Compound	Symmetry	System	Functional	Remark	Result	experimental value
Zn3BeS4	I-42m	(102) surface, ending in S over Zn3BeS2	r2SCAN meta-GGA	-	Δz of surface S (positive away from the slab center) 0.10 Å	-
Cu3Au-type NiPt3	-	dilute Mn solute	r2SCAN meta-GGA	it replaces Ni	solution enthalpy at the solid solubility limit -0.03 eV; solute-induced volume change 2.7 Å³ per solute atom; impurity magnetic moment 4.0 μB	-
BaLaAuTeSe2	Cmcm	N on Te's site	HSE06 hybrid DFT	-	acceptor ionization energy (0/-) 0.03 eV; transition level ε(0/-) measured down from the CBM 1.74 eV	-
TlAgS	Pnma	(001) surface, ending in Ag over S	r2SCAN meta-GGA	-	γ_surf 0.25 J m-2	-
Al4SiO8	C2/m	Si monovacancy	r2SCAN with HSE06 band edges	further charges may be stable	ZPL position for electron capture by a center of charge -3 2.29 eV; reorganization energy for electron capture by the q = -3 defect 1.32 eV; average phonon energy for electron capture in charge state -3 83 meV; lower limit of the Huang-Rhys parameter for electron capture at q = -3 15.8; classical electron capture barrier for charge state -3 0.18 eV; peak emission energy Eem for electron capture at charge -3 (if radiative) 0.96 eV	-
Zn3TeS2	Cc	self-trapped hole	r2SCAN meta-GGA	no self-trapped carrier was found	self-trapping energy 0.00 eV	-
wurtzite GaN	P63mc	defect pair of N-site S and Ga-site Zn	HSE06 hybrid DFT	-	complex binding energy for Fermi level at the valence band maximum (positive means attraction) 0.50 eV; complex binding energy for Fermi level in the middle of the gap (positive means attraction) 0.84 eV; complex binding energy for Fermi level at the conduction band minimum (positive means attraction) 0.84 eV; complex binding energy for neutral defects (positive means attraction) 3.70 eV	-
MoN	Pnma	(001) surface, ending in N over Mo	r2SCAN meta-GGA	-	electron work function 4.40 eV	MoN (phase not stated): work function 5.33 eV (capacitor top electrode material)
AgCd2InSe4(110) slab	I-42m	Cd2Se2-terminated, with AgInSe2 beneath, from the bulk band edges	HSE06 hybrid DFT	-	E_vac − E_VBM 6.16 eV	-
rock-salt MgSe	Fm-3m	Mg-site Fe	r2SCAN with HSE06 band edges	-	spectral width of the emission at T = 300 K (e⁻ capture, initial q = +1) 0.35 eV	-
Fe2CuGe2(001) slab	Pmma	terminated by 2 Cu, with Fe beneath	r2SCAN meta-GGA	-	electron work function 4.47 eV	-
perovskite CaSnO3	-	O monovacancy, Wyckoff position 8d at (0.2, 0.55, 0.7)	HSE06 hybrid DFT	-	transition level ε(2+/+) measured from the VBM 2.98 eV; transition level ε(2+/+) measured down from the CBM 1.20 eV; transition level ε(+/0) measured from the VBM 3.03 eV; donor ionization energy (+/0) 1.16 eV	-
TiFeRuSi	F-43m	Fe vacancy, in the growth that favours it most	r2SCAN with HSE06 band edges	further charges may be stable	defect formation energy of the -2 charge state for EF at the valence band edge 1.71 eV	-
m-HfO2	-	O-site N, crystallographic site 4e, x/a = 0.43, y/b = 0.17, z/c = 0.66	HSE06 hybrid DFT	-	transition level ε(3+/2+) measured from the VBM 1.13 eV; transition level ε(3+/2+) measured down from the CBM 4.59 eV; acceptor ionization energy (0/-) 2.13 eV; transition level ε(0/-) measured down from the CBM 3.59 eV	-
AgCuS	Cmcm	Ag monovacancy	HSE06 hybrid DFT	-	acceptor ionization energy (0/-) 0.04 eV; transition level ε(0/-) measured down from the CBM 0.98 eV	-
CaMn2P2(101) slab	I4/mmm	P-terminated, with Mn beneath, from the bulk band edges	r2SCAN meta-GGA	-	E_vac − E_VBM 4.67 eV	-